Computed values

1. Ti3VC2N2 (space group R-3m), +1.6% uniaxial strain along [0001]: PBE mean lateral strain ε_lat -0.366 %
2. HfSnS3Se (space group P3m1), +1.2% axial strain in the [1-100] direction: rev-vdW-DF2 mean lateral strain ε_lat -0.277 %